r2SCAN meta-GGA gives Ca2Pt3Ge4 (calcium platinum germanide) in Cmce, #64 a R at λ = 450 nm of 50 %, a R at λ = 550 nm of 56 %, a R at λ = 633 nm of 58 % and a R at λ = 650 nm of 58 %. r2SCAN meta-GGA gives Y2RuAu intermetallic in P4/mmm, #123 a R at λ = 450 nm of 45 %, a R at λ = 550 nm of 54 %, a R at λ = 633 nm of 54 % and a R at λ = 650 nm of 55 %.